DFT results

crystal & case & functional & remark & base-10 logarithm of the TiC(100)-to-HfO2 uptake rate ratio at 250 °C \\
\hline
uncovered TiC(100) compared with amorphous HfO2 having an OH density of 6.7 nm⁻² & initial uptake of MoO2Cl2 after the inhibitor (dimethylamino)trimethylsilane (100 Pa; a layer with a one-molecule gap in each cell wherever it stays), p_precursor = 10 Pa & transition-state theory on rev-vdW-DF2//r2SCAN+rVV10 (no better than guessing on published processes) & this method missed its lab check on sticking probabilities; first steps on ideal surfaces, not a film's selectivity; one patch of a glass that a learned potential made; this approach missed its lab check on selectivity & 0.6 \\